| formula | case | functional | remark | effective number of nearest neighbors of O | mean bond length around O [Å] |
|---|---|---|---|---|---|
| Ga-substituted polar orthorhombic Hf0.5Zr0.5O2 with Ga on 6.25% of cation sites and 1.56% of the O sites vacant to compensate it | (111) growth plane, +2% biaxial strain, disorder represented by a single quasi-random Hf15Zr15Ga2O63 supercell | r²SCAN+rVV10 | - | 3.3 | 2.128 |
| O-deficient Si-doped monoclinic Hf0.5Zr0.5O2 (P21/c), 6.25% of cations replaced by Si and 1.56% of O sites vacant without charge compensation | stress-free, Hf15Zr15Si2O63 SQS supercell, one configuration | r²SCAN+rVV10 | - | 3.1 | 2.086 |
| Hf0.5Zr0.5O2 in the antipolar Pbca structure with a cation-site Te doping level of 12.5% | stress-free, Hf14Zr14Te4O64 SQS supercell, one configuration | r²SCAN+rVV10 | - | 3.3 | 2.140 |
| Er-substituted polar orthorhombic Hf0.5Zr0.5O2 with Er on 6.25% of cation sites and 1.56% of the O sites vacant to compensate it | (111) growth plane, -2% biaxial strain, disorder represented by a single quasi-random Hf15Zr15Er2O63 supercell | r²SCAN+rVV10 | - | 3.4 | 2.126 |
| Sr-doped rocksalt Zn0.67Mg0.33O with 8.33% of the cation sites substituted | stress-free, Zn28Mg16Sr4O48 SQS supercell, one configuration | r²SCAN+rVV10 | - | 5.6 | 2.139 |
| tetragonal HfO2 (P42/nmc) whose cation sites are 6.25% Y and 6.25% Sc and whose O sites are 3.12% vacant for charge compensation | stress-free, Hf28Y2Sc2O62 SQS supercell, one configuration | r²SCAN+rVV10 | the tetragonal cell is distorted, and is tetragonal only on average | 3.5 | 2.144 |
| beryllium- and oxygen-doped cubic rocksalt GaN (2.08% of cation sites and 2.08% of anion sites, respectively) | stress-free, Ga47BeN47O SQS supercell, one configuration | r²SCAN+rVV10 | - | 5.1 | 2.113 |
| Al0.83Sc0.17N in the rock-salt (B1) structure with O replacing 12.5% of the anions and 4.17% of the cation sites left vacant for charge compensation | stress-free, Al38Sc8N42O6 SQS supercell, one configuration | r²SCAN+rVV10 | - | 4.7 | 2.029 |
| polar orthorhombic (Pca2_1) HfO2, Y on 3.12% of cation sites, Sc on 3.12% of cation sites, compensating O vacancies on 1.56% of O sites | stress-free, Hf30YScO63 SQS supercell, one configuration | r²SCAN+rVV10 | - | 3.4 | 2.130 |
| monoclinic P21/c ZrO2 co-doped with Ga (12.5%) and Ta (12.5%) on the cation sublattice | stress-free, Zr24Ga4Ta4O64 SQS supercell, one configuration | r²SCAN+rVV10 | - | 3.2 | 2.102 |
| wurtzite Zn0.67Mg0.33O with Se on 8.33% of the anion sites | stress-free, one quasi-random Zn32Mg16O44Se4 cell | r²SCAN+rVV10 | - | 4.0 | 1.979 |
| monoclinic (P21/c) ZrO2 with Al on 6.25% of the cation sites and W on 3.12% of the cation sites | stress-free, one quasi-random Zr29Al2WO64 cell | r²SCAN+rVV10 | - | 3.3 | 2.113 |
| antipolar orthorhombic (Pbca) Hf0.5Zr0.5O2 with Ca on 3.12% of the cation sites and compensating vacancies on 1.56% of the O sites | clamped to the polar phase's (111) plane at +1% biaxial strain, in its own lowest orientation, one quasi-random Zr16Hf15CaO63 cell | r²SCAN+rVV10 | - | 3.4 | 2.147 |
| ZrO2:Y,Sc (P21/c monoclinic), Y on 3.12% and Sc on 3.12% of cation sites, compensating vacancies on 1.56% of O sites | stress-free, Zr30YScO63 SQS supercell, one configuration | r²SCAN+rVV10 | - | 3.4 | 2.143 |
| tetragonal (P42/nmc) phase of Hf0.5Zr0.5O2 doped with Zn on 3.12% of cation sites, with 1.56% of the O sites vacant for charge compensation | lattice-matched to the polar phase's (111) plane under 0% biaxial strain, own minimum-energy orientation, cation disorder from a single Zr16Hf15ZnO63 SQS | r²SCAN+rVV10 | - | 3.3 | 2.137 |
| monoclinic P21/c HfO2 co-doped with La (6.25%) and Ta (6.25%) on the cation sublattice | lattice-matched to the polar phase's (001) plane under -2% biaxial strain, own minimum-energy orientation, cation disorder from a single Hf28La2Ta2O64 SQS | r²SCAN+rVV10 | - | 3.3 | 2.109 |